DFT results

When NaPt$_3$B in P6/mmm is calculated with r2SCAN meta-GGA, the E$_{form}$ is -0.50 eV atom⁻¹. When L12 Co$_3$Pt is calculated with r²SCAN+SOC, the density of states within about 0.2 eV of the Fermi energy is 0.736 states/eV per atom, the maximum atom-resolved spin moment is 2.061 μ_B and the maximum on-site orbital magnetic moment (absolute value) is 0.076 μ_B. When Ag$_2$ZnSnS$_4$ in I$\bar{4}$2m (under biaxial strain of -1% in the (110) plane) is calculated with r2SCAN meta-GGA, the energy relative to the unstrained structure is 1.504 meV per atom and the average in-plane stress (σ$_{xx}$ + σ$_{yy}$)/2 (tensile > 0) is -1.054 GPa. When ordered Cs$_{0.5}$Na$_{0.5}$MgP in P4mm is calculated with r2SCAN meta-GGA, the lattice parameter along the a axis is 4.376 Å, the lattice constant c is 8.544 Å, the crystallographic density D$_x$ is 2.704 g/cm3, the mean nearest-neighbour (NN) spacing is 2.862 Å and the average bond length from P to its 4 closest atoms is 2.615 Å. We ran PET-OMAD-S+D3(BJ) (machine-learned potential) on SiTe in Cmc21 (-1% biaxial strain in the (010) plane) (remark: doubtful: it relaxed to a cell whose proportions differ from the given one's by over 8%; without LO-TO splitting) and found that its highest phonon wavenumber at q = 0 (without LO–TO splitting) is 527 cm⁻¹. We ran HSE06 hybrid DFT on LaTaO$_4$ in Cmc2$_1$ (under biaxial strain of -3.6% in the (010) plane, other dimensions fixed) and found that its computed band gap E$_g$ is 4.98 eV. When ordered Mg$_{0.25}$Cd$_{0.75}$S in P$\bar{4}$3m (under biaxial strain of -0.8% in the (001) plane) is calculated with HSE06 hybrid DFT, the softest optical mode frequency at q = 0 (negative if unstable) is 57.77 cm⁻¹. As measured, unstrained Zr3N4 (cubic (c-Zr3N4), I-43d) has a band gap of 1.6 eV. We ran DD-RSH-CAM on c-Zr$_3$N$_4$ (under biaxial strain of +1% in the (110) plane, other dimensions fixed) and found that its computed minimum direct band gap is 1.537 eV. We ran r²SCAN+D3(BJ)-ATM on tetragonal Ag2BeGeS4 in I-4 ([110]–[001] shear strain: +2.25%) and found that its orientationally averaged electronic relative permittivity ε$_r$,∞ is 6.456 and its mean long-wavelength refractive index is 2.541. We ran DFT (PBEsol) on Sr2AuN in R-3m and found that its isotropic shear modulus μ (Hill approximation) is 25.28 GPa, its VRH-averaged elastic modulus E is 64.63 GPa, its elastic tensor component C$_{11}$ is 79.63 GPa, its elastic tensor component C$_{12}$ is 28.79 GPa and its elastic tensor component C$_{13}$ is 32.98 GPa. We ran N12 on ZnIn$_2$Te$_2$Se$_2$ in C2 and found that its average volume per atom is 30.5 Å3/atom. When ScAsO3 in R3m is calculated with r²SCAN+D3(BJ)-ATM, the hole effective mass m$_h$* harmonically averaged over directions is 1.847 m_0.